First-principles data

At the r²SCAN level, Cu3AsS4 in P-43m (uniaxial [110] strain of +1%) shows a calculated electronic band gap of 0.00 eV. In the lab, unstrained Cu3AsS4 (phase not stated) shows a band gap of 1.24 eV (298 K).
According to PBEsol+D3, CsInO2 (cesium indium oxide) in R-3m has a Debye temperature from elastic constants of 337.1 K.
According to optB88-vdW, Sc2InAl3Sb6 (scandium indium aluminum antimonide) in Pm has a density of states within about 0.4 eV of the Fermi energy of 0.423 states/eV per atom.
At the OFR2 level, MgZn5S3Se3 in P3m1 shows a formation energy from the elements of -0.92 eV atom⁻¹.
According to r²SCAN, PbLaO2F in P21/m has a transverse acoustic velocity v_T in polycrystalline form of 1.789 km s⁻¹ and a Debye temperature from elastic constants of 219.6 K.
According to rVV10, W2O2Cl5F in C2/m has a V/N of 22.5 A^3/atom.
According to GGA-PBEsol, intermetallic Mg2PtPd in Cmmm has a bulk modulus B of 122 GPa.
According to GGA-PBEsol, Cu3AuI4 (copper gold iodide) in P-43m (remark: doubtful) has a static ε_r of 9.9.
According to PET-MAD-S 1.6 (machine-learned potential), intermetallic TiTaNbMo3 in Cmm2 has a Voigt–Reuss–Hill shear modulus of 53.08 GPa, a VRH-averaged elastic modulus E of 142.9 GPa, a Poisson's ratio (Voigt–Reuss–Hill average) of 0.346, a longitudinal sound velocity v_l (polycrystalline) of 4.693 km s⁻¹, a transverse acoustic velocity v_T in polycrystalline form of 2.279 km s⁻¹ and a Debye temperature from elastic constants of 299.4 K.
At the r²SCAN level, TaRhRuCu in F-43m shows a formation energy from the elements of -0.31 eV atom⁻¹.
According to r²SCAN+SOC, β-MoB in Cmcm has a density of states within about 0.2 eV of the Fermi energy of 0.422 states/eV per atom and a mean Fermi velocity ⟨v_F⟩ of 6.051 10⁵ m/s.
At the HSE level, intermetallic MoPt3 in R-3m shows a calculated electronic band gap of 0.00 eV.
At the GGA-PBEsol level, HfPtSn2S8 (hafnium platinum tin sulfide) in C2/m shows a V/N of 22.2 A^3/atom.
At the WC level, intermetallic WRh2 in Immm (fixed WCo2 cell) shows a density of states within about 0.2 eV of the Fermi energy of 0.785 states/eV per atom and a mean Fermi velocity ⟨v_F⟩ of 4.902 10⁵ m/s.
According to SevenNet-0 (machine-learned potential), VRuCoSi3 (vanadium ruthenium cobalt silicide) in R3m (+1% isotropic strain within the (0001) plane) has a V/N of 14.4 A^3/atom.
According to HSE, intermetallic HfPd in Cmcm has a density of states within about 0.2 eV of the Fermi energy of 0.455 states/eV per atom and a mean Fermi velocity ⟨v_F⟩ of 3.999 10⁵ m/s.
At the HSE level, Re3Al2Si4 (rhenium aluminum silicide) in C2 shows a density of states within about 0.2 eV of the Fermi energy of 0.245 states/eV per atom.
At the HSE06+D3(BJ) level, IO2F in Cc (remark: doubtful: it relaxed to a cell whose proportions differ from the given one's by over 8%) shows a lowest optical-branch frequency at the BZ center (negative for an imaginary mode) of 86.10 cm⁻¹.
According to SevenNet-0 (machine-learned potential), intermetallic MoRu4Al3 in P4/mmm has a bulk modulus B of 247 GPa.
At the r²SCAN+D3(BJ)-ATM level, ScCd2BiO6 (scandium cadmium bismuth oxide) in R3 (fixed ScZn2BiO6 cell) (remark: without LO-TO splitting) shows a maximum zone-center phonon frequency (no LO-TO splitting) of 785 cm⁻¹.
At the HSE level, NaKS in P4/nmm shows a calculated electronic band gap of 2.71 eV.
According to HSE, Rb3In2I5 (rubidium indium iodide) in C2/m has an average distance from the Rb site to its 6 nearest neighbors of 3.689 Å.
At the r²SCAN+D3(BJ) level, ordered ReS0.75Se1.25 in P3m1 (fixed W4S3Se5 cell) shows a mean nearest-neighbour distance of 2.445 Å and an average distance from the Re site to its 6 nearest neighbors of 2.465 Å.
According to r²SCAN+SOC, intermetallic Ca2PdZn3 in R-3m has a density of states within about 0.2 eV of the Fermi energy of 0.553 states/eV per atom.